{"compound": "Mg2Ga2O5", "space_group": "Ima2, orthorhombic", "method": "r²SCAN+rVV10", "remark": "or more", "hole mass in the heaviest direction [mₑ]": 50}
{"compound": "Pd20Zn3P6", "space_group": "Fm-3m, cubic", "method": "r²SCAN", "bulk modulus [GPa]": 169}